GGA-PBEsol run on Mg2Cd4Se3Te3 (P3m1), substitutional gallium impurity at the cadmium site (Ga_Cd) (site 2 of 4), 1-in-12 replacement finished: a = 4.425 Å, c-axis length = 21.52 Å, average bond length at the dopant site (4 nearest neighbors) = 2.626 Å, ΔV_atom/V_atom = -0.139 %
GGA-PBEsol run on HgZnSeTe (R3m) finished: a = 4.291 Å, c-axis length = 21.34 Å